DFT results

bcc tantalum, (111) surface, film 7.6 angstroms in thickness by DFT-LDA (remark: doubtful: it includes the strain energy of another functional's geometry) → surface formation energy 3.08 J m⁻² [observed: Ta (bcc, Im-3m): mean surface energy = 2.8 J/m²]